According to PBEsol, Cs4K2SbP [P-6m2, #187] (+2% strain applied along the [0001] axis) (remark: doubtful: the gap is so narrow that the bands may be inverted) has a direction-averaged hole mass m_h (harmonic mean) of 1.395 mₑ.
According to r²SCAN+D3(BJ), C4H5IN2O [P-1, #2] (4 GPa) has a direction-averaged hole mass m_h (harmonic mean) of 2.421 mₑ.